Simulation summary

When Li3Hg3Sn (Cmmm) is calculated with r2SCAN+rVV10, the cell volume per atom is 19.4 A^3/atom.
When LaOsGe3 (I4mm) is calculated with DFT (r2SCAN), the magnetization M is 0.00 Bohr magnetons per atom.
When orthorhombic GeS2 is calculated with HSE06+D3, the ΔEf is -0.39 eV/atom. As measured, GeS2 (phase not stated) has a formation enthalpy of -125.4 kJ/mol, or -0.4332 eV/atom (298 K).
When Rb3Pt4Tl4 (I-43m) is calculated with r2SCAN+rVV10, the cell volume per atom is 27.3 A^3/atom.
When TiNb7Ga24(1 1 1) (P4/mmm) is calculated with DFT (r2SCAN), the specific surface energy is 1.39 J/m^2.
We ran DFT (r2SCAN) on TbNiGe2(1 3 1) (Cmcm) (no spin) and found that its specific surface energy is 1.10 J/m^2.
We ran r2SCAN+rVV10 on CsTe4 (P21/c) and found that its theoretical density is 5.27 g cm⁻³, its energy relative to competing phases is 0 meV/atom and its cohesive energy per atom is 2.64 eV/atom.
When HgZnS2(1 0 0) (I-42d) is calculated with DFT (r2SCAN), the specific surface energy is 0.47 J/m^2.